At the PET-OMAD-S (machine-learned potential) level, BiNaO2 (C2/c) shows a κ_l,avg (300 K) of 2.017 W/m·K and an average κ_L at room temperature (isotopically pure) of 2.018 W/m·K.